DFT results

When Fe2CoCu in Pmmm is calculated with GGA-PBE, the magnetic moment per atom is 1.6 μB per atom.
We ran GGA-PBEsol on AlCo2Cu2(001) in I4/mmm, tetragonal (film 7.3 angstroms in thickness) and found that its magnetic moment per atom is 0.3 μB per atom.
We ran r²SCAN on NiAs-type chromium antimonide(10-10) (film 13.9 angstroms in thickness) (remark: doubtful: a reported test of magnetic order or of stability may not show what is said of it) and found that its magnetic moment per atom is 1.5 μB per atom.
When ZnCdCu2F8 in I422 is calculated with GGA-PBE, the magnetic moment per atom is 0.2 μB per atom.
We ran GGA-PBEsol on CoFeNbSi(110) in F-43m, cubic (film 6.2 angstroms in thickness) and found that its magnetic moment per atom is 0.0 μB per atom.
When the (110) surface of MnPtSb in F-43m (11.0 Å film) is calculated with BLYP, the magnetic moment per atom is 1.3 μB per atom.
When the (001) surface of beta-FeB in Pnma (4.0 Å film) is calculated with BLYP, the magnetic moment per atom is 1.0 μB per atom.
We ran GGA-PBEsol on the (100) surface of CuV2O6 in P-1 (13.8 Å film) and found that its magnetic moment per atom is 0.1 μB per atom.